Simulation summary

Ba2IrPt2B2 (space group C2/m) / r2SCAN meta-GGA / density ρ: 11.35 g/cc / atomisation energy per atom: 5.57 eV per atom / Fermi-level density of states: 0.40 per eV per atom
rhombohedral Ga₂HfTe₄ (space group R3̄m, No. 166) / r2SCAN meta-GGA / density ρ: 6.02 g/cc / formation energy with respect to competing phases: 10 meV per atom
cubic TiCoRhSi (space group F4̄3m, No. 216) / r2SCAN+rVV10 / density ρ: 7.72 g/cc / formation energy with respect to competing phases: 41 meV per atom / atomisation energy per atom: 5.93 eV per atom / Fermi-level density of states: 0.11 per eV per atom
orthorhombic cobalt diarsenide (space group Pbca, No. 61) / r2SCAN meta-GGA / density ρ: 7.59 g/cc / formation energy with respect to competing phases: 35 meV per atom / atomisation energy per atom: 3.73 eV per atom [lab value: CoAs2 (deformed marcasite, P21/c): density = 7.479 g/cm³ (299 K)]
NaPbFe2O6 (space group P1) / r2SCAN meta-GGA / density ρ: 6.26 g/cc / formation energy with respect to competing phases: 70 meV per atom / atomisation energy per atom: 4.41 eV per atom
trigonal zirconium oxysulfide (space group P3m1, No. 156) / r2SCAN+D4 / density ρ: 4.49 g/cc / formation energy with respect to competing phases: 224 meV per atom [lab value: ZrOS (phase not stated): density = 4.87 g/cm³]
tetragonal copper disulfide (space group P4₂/mnm, No. 136) / r2SCAN meta-GGA / density ρ: 3.46 g/cc / formation energy with respect to competing phases: 77 meV per atom / atomisation energy per atom: 3.38 eV per atom [lab value: CuS2 (pyrite type, Pa-3): density = 4.24 g/cm³]
orthorhombic CsAuP (space group Cmce, No. 64) / r2SCAN+rVV10 / density ρ: 6.64 g/cc / formation energy with respect to competing phases: -34 meV per atom / atomisation energy per atom: 3.30 eV per atom
CrOF (space group P42/mmc) / r2SCAN+rVV10 / density ρ: 4.12 g/cc / formation energy with respect to competing phases: 85 meV per atom / atomisation energy per atom: 5.18 eV per atom
15R-SiAlON (Al₄SiO₂N₄) (space group R3m, No. 160) / r2SCAN meta-GGA / density ρ: 3.53 g/cc / formation energy with respect to competing phases: 139 meV per atom / atomisation energy per atom: 5.91 eV per atom [lab value: Al4SiO2N4 (15R): density = 3.39 g/cm³ (calculated from lattice parameters)]
MgTi3C2 (space group P63/mmc) / r2SCAN meta-GGA / density ρ: 3.87 g/cc / atomisation energy per atom: 5.88 eV per atom / Fermi-level density of states: 0.40 per eV per atom
monoclinic La₂WO₆ (space group C2/c, No. 15) / GGA-PBE / density ρ: 6.72 g/cc / formation energy with respect to competing phases: 75 meV per atom / atomisation energy per atom: 6.91 eV per atom